First-principles data

When LaAu4Zn3 (P4/mmm) is calculated with BLYP (remark: doubtful: it includes the strain energy of another functional's geometry), the E_form is -0.4 eV per atom.